Simulation summary

Within BLYP, Zn on the W site in barium tungstate (BaWO4) (C2/c, monoclinic) (1 in 4) is found to have a cell spin magnetic moment of 4 μ_B and a largest atomic spin magnetic moment of 0.861 μ_B.

Se on the N site (4-fold site) in K2BC3N3 (Fdd2, orthorhombic) (1 in 12) was studied in LDA, where its cell spin magnetic moment equals 1 μ_B and its largest atomic spin magnetic moment equals 0.601 μ_B.

A neutral Zn vacancy defect (site 1 of 2) in cadmium zinc oxide (CdZn2O3) (P21, monoclinic) (24-atom cell) was studied in CAM-B3LYP, where its cell spin magnetic moment equals 2 μ_B.

Ag on the Ca site in calcium thiosilicate (Ca2SiS4) (Fddd, orthorhombic) (1 in 8) was studied in LDA, where its cell spin magnetic moment equals 1 μ_B and its largest atomic spin magnetic moment equals 0.226 μ_B.

P on the C site (site 6 of 8) in TiSi7C8 (Cm, monoclinic) (1 in 16) was studied in PBEsol (remark: doubtful: the moment doesn't fit the electron count, so bands are partly filled on this k-mesh), where its cell spin magnetic moment equals 0.819 μ_B and its largest atomic spin magnetic moment equals 0.236 μ_B.

A neutral I vacancy defect (site 2 of 2) in RbAuI4O12 (C2, monoclinic) (36-atom cell) was studied in WC, where its cell spin magnetic moment equals 1 μ_B and its largest atomic spin magnetic moment equals 0.279 μ_B.

Ni on the Al site in chalcopyrite copper aluminum disulfide (1 in 8) was studied in PBEsol+SOC (remark: doubtful: the moment doesn't fit the electron count, so bands are partly filled on this k-mesh), where its cell spin magnetic moment equals 2.845 μ_B, its largest atomic spin magnetic moment equals 1.154 μ_B and its maximum absolute local orbital moment equals 0.110 μ_B.

Within HSE06, Ca substituting for Ti (site 5 of 6) in Ti5O9 (P-1) (1 in 10) is found to have a cell spin magnetic moment of 2 μ_B and a largest atomic spin magnetic moment of 0.657 μ_B.

A neutral P vacancy defect in Sr2CuP2O8 (C2/m, monoclinic) (26-atom cell) was studied in r²SCAN (remark: not the ground state), where its cell spin magnetic moment equals 3 μ_B and its largest atomic spin magnetic moment equals 0.918 μ_B.

Within TASK, Cd substituting for Ag in Cs3K2AgSb2 (R-3m) (1 in 4) (remark: doubtful) is found to have a cell spin magnetic moment of 0.999 μ_B.

Vanadium on the Ni site (site 2 of 2) in ScSbNi2O6 (R3, rhombohedral) (1 in 8) was studied in r²SCAN, where its cell spin magnetic moment equals 1 μ_B.

In on the Ti site (site 1 of 2) in La2Ti2SiO9 (C2/m, monoclinic) (1 in 4) was studied in r²SCAN (remark: doubtful), where its cell spin magnetic moment equals 1 μ_B.

Mo on the Zn site in zinc oxide (ZnO) (1 in 18) was studied in N12 (remark: doubtful), where its cell spin magnetic moment equals 2 μ_B.

A neutral Pd-on-Te antisite defect in chromium palladium telluride (CrPd5Te) (P4/mmm, tetragonal) (28-atom cell) was studied in HSE06 (remark: not the ground state), where its cell spin magnetic moment equals 14.69 μ_B and its largest atomic spin magnetic moment equals 3.615 μ_B.

Within PBEsol, Ca on the Lu site in scheelite lutetium orthovanadate (1 in 4) is found to have a cell spin magnetic moment of 0.921 μ_B and a largest atomic spin magnetic moment of 0.082 μ_B.

P on the Se site (site 2 of 6) in ordered In1.5Al0.5Se3 (Cm, monoclinic) (1 in 18) was studied in MS-PBEl, where its cell spin magnetic moment equals 1 μ_B and its largest atomic spin magnetic moment equals 0.336 μ_B.

Within r2SCAN+D3(BJ), F on the O site (site 1 of 2) in molybdenum tin oxide (MoSn2O6) (P42/mnm, tetragonal) (1 in 24) is found to have a cell spin magnetic moment of 9 μ_B and a largest atomic spin magnetic moment of 1.835 μ_B.

Ni substituting for Fe in L12 Fe3Pt (Pm-3m) (1 in 24) was studied in HSE06 (remark: doubtful), where its cell spin magnetic moment equals 76.18 μ_B.

Within r2SCAN+rVV10, Pb on the In site (site 2 of 6) in indium aluminum phosphide (In6AlP7) (R3m, rhombohedral) (1 in 18) (remark: doubtful) is found to have a cell spin magnetic moment of 0.248 μ_B and a largest atomic spin magnetic moment of 0.037 μ_B.

A neutral Cu interstitial in Zn3In2Se6 (P3m1) (33-atom cell) was studied in PBE0 (remark: doubtful), where its cell spin magnetic moment equals 0.500 μ_B and its largest atomic spin magnetic moment equals 0.032 μ_B.

Na substituting for Si in alpha-quartz SiO2 (P3221) (16.7% Na) was studied in PBEsol+SOC (remark: doubtful: the cell's symmetry or starting geometry may have kept it from a lower structure), where its cell spin magnetic moment equals 3 μ_B and its largest atomic spin magnetic moment equals 0.607 μ_B.

Within mBJ, Bi on the Pb site in strontium lead selenide (SrPbSe2) (P4/mmm, tetragonal) (1 in 8) (remark: doubtful: the moment doesn't fit the electron count, so bands are partly filled on this k-mesh) is found to have a cell spin magnetic moment of 0.502 μ_B and a largest atomic spin magnetic moment of 0.220 μ_B.

Within PBEsol, Hg on the Al site in strontium gallium aluminum sulfide (SrGaAlS4) (P4/nbm, tetragonal) (1 in 4) (remark: doubtful) is found to have a cell spin magnetic moment of 0.159 μ_B and a largest atomic spin magnetic moment of 0.020 μ_B.

Within PBEsol, a neutral Sr vacancy defect in strontium hafnium tin oxide (Sr2HfSnO6) (P21/c, monoclinic) (40-atom cell) is found to have a cell spin magnetic moment of 1.998 μ_B and a largest atomic spin magnetic moment of 0.153 μ_B.